DFT results

According to LDA, a (110) slab of Ba5Ga2Bi5 [C2/m, #12] (4.5 Å thick layer) (remark: doubtful: it includes the strain energy of another functional's geometry) has an E_surf of 0.7 J/m².
According to LDA, a (100) slab of ZrNi2Cu [I4/mmm, #139] (7.6 Å thick layer) (remark: doubtful: it includes the strain energy of another functional's geometry) has an E_surf of 2.3 J/m².
According to MACE-MPA-0 (machine-learned potential), a (100) slab of YNiP2 [I-4m2, #119] (3.8 Å thick layer) has an E_surf of 1.2 J/m².
According to PBEsol, a (10-10) slab of Hf6ZrTi2 [P6/mmm, #191] (16.8 Å thick layer) has an E_surf of 2.2 J/m².
According to HSE06, the (110) surface of MoCu5 [P4/mmm] (7.2 Å film) (remark: doubtful: it includes the strain energy of another functional's geometry) has an E_surf of 1.7 J/m².
According to r2SCAN+rVV10, a (110) slab of MgZrCo2 [Fm-3m, #225] (8.6 Å thick layer) has an E_surf of 2.3 J/m².
According to PBEsol, a (100) slab of HfAu5 [C2/m, #12] (8.8 Å thick layer) has an E_surf of 1.3 J/m².
At the r2SCAN level, a (111) slab of Cs2TaI6 [Fm-3m, #225] (13.1 Å thick layer) shows an E_surf of 0.1 J/m².
According to PET-MAD-S 1.6 (machine-learned potential), a (110) slab of FrPbSb [C2/m, #12] (8.6 Å thick layer) has an E_surf of 0.3 J/m².
According to r2SCAN+D4, a (110) slab of MgCd4O5 [I4/mmm, #139] (9.3 Å thick layer) has an E_surf of 0.8 J/m².
At the HSE06 level, a (11-20) slab of Ta4C2SbAs [P-6m2, #187] (5.0 Å thick layer) (remark: doubtful: it includes the strain energy of another functional's geometry) shows an E_surf of 2.2 J/m².
According to PET-OMat-S (machine-learned potential), the (11-20) surface of Ba2AgAuAs2 [P-6m2] (6.8 Å film) has an E_surf of 0.6 J/m².
At the HSE06 level, the (001) surface of scheelite-type CsTcO4 [I41/a] (7.0 Å film) shows an E_surf of 0.1 J/m².
At the HSE12s level, a (10-10) slab of Ti3Ni3Ge2Si [P-62m, #189] (21.3 Å thick layer) (remark: doubtful: it includes the strain energy of another functional's geometry) shows an E_surf of 2.5 J/m².
According to HISS, a (10-10) slab of Cs2SnHgBr6 [R-3, #148] (9.2 Å thick layer) (remark: doubtful: it includes the strain energy of another functional's geometry) has an E_surf of 0.0 J/m².
At the PBEsol level, a (110) slab of Rh4NiIn5 [P4/mmm, #123] (4.4 Å thick layer) shows an E_surf of 1.4 J/m².
At the HISS level, a (001) slab of thallium(I) astatide [Fm-3m, #225] (14.0 Å thick layer) (remark: doubtful: it includes the strain energy of another functional's geometry) shows an E_surf of 0.1 J/m².
At the r2SCAN level, a (101) slab of BaMgAu [P4/nmm, #129] (11.9 Å thick layer) shows an E_surf of 0.7 J/m².
According to LDA, the (010) surface of Ba2SrAg [Pnma] (11.1 Å film) (remark: doubtful: it includes the strain energy of another functional's geometry) has an E_surf of 0.4 J/m².
At the PBEsol level, a (100) slab of YAu2Al2 [I4/mmm, #139] (10.2 Å thick layer) shows an E_surf of 1.4 J/m².
At the LDA level, a (100) slab of CoPd3 [I4/mmm, #139] (7.6 Å thick layer) (remark: doubtful: it includes the strain energy of another functional's geometry) shows an E_surf of 2.3 J/m².
At the MACE-MPA-0 (machine-learned potential) level, a (001) slab of scandium orthotantalate [P21, #4] (10.3 Å thick layer) shows an E_surf of 1.6 J/m².
According to HSE06, a (100) slab of InGa4Sb5 [I-4, #82] (4.9 Å thick layer) has an E_surf of 0.8 J/m².
According to PBEsol, the (11-20) surface of ZnHfN2 [P3m1] (4.8 Å film) has an E_surf of 1.8 J/m².